* silicon diselenide (SiSe2) (P2_1/c), antisite selenium on the silicon sublattice, Wyck. 4e, frac. coords 0.12 0.06 0.12, defect's lowest-energy growth limit: r2SCAN+rVV10 with HSE06 band edges (remark: further charges may be stable) formation energy for E_F in the middle of the band gap 1.50 eV
* InGa3N4 (P3m1), interstitial N: HSE charge-state transition level (+/0) referenced to the VBM 1.47 eV, charge-state transition level (+/0) under the CBM 0.38 eV
* β-Ga2O3 (C2/m), Al on Ga's site next to S on O's site: HSE E_b (positive means attraction) for Al(Ga)^{0} + S(O)^{2+} -> (Al(Ga)-S(O))^{2+} -0.11 eV, E_b (positive means attraction) for Al(Ga)^{0} + S(O)^{0} -> (Al(Ga)-S(O))^{0} -0.18 eV
* barium cuprate (BaCuO2) (Cmcm), (111) slab, terminated by a half-occupied layer of Cu over O, from the bulk band edges: HSE E_vac − E_VBM 5.8 eV
* cuprostibite (dicopper antimonide), (101) slab, terminated by Sb over Cu: r²SCAN shift of the outer Sb atoms toward the vacuum, relative to the slab midplane -0.14 Å
* Fe2O2(TeO3) (P2_1/c), neutral vacancy on the iron sublattice, 4e site (0.18, 0.04, 0.09), under Fe-rich conditions: r2SCAN+U total moment difference (final − initial) 4 Bohr magnetons
* lithium tungsten oxide Li4WO5 (P-1), substitutional nitrogen impurity at the oxygen site, 2i site at (0.17, 0.81, 0.57): r2SCAN with HSE06 band edges number of unpaired electrons in the +3 charge state 0.00, number of unpaired electrons in the +2 charge state 1, number of unpaired electrons in the +1 charge state 0.00, number of unpaired electrons in the -1 charge state 0.00
* Mg2I3Cl (C2/m): r2SCAN+rVV10 energy above hull (E_hull) 28 meV/atom, cohesive energy of the solid 3.00 eV/atom, ρ 3.93 g/cm³, ΔE_f with SOC -1.432 eV/atom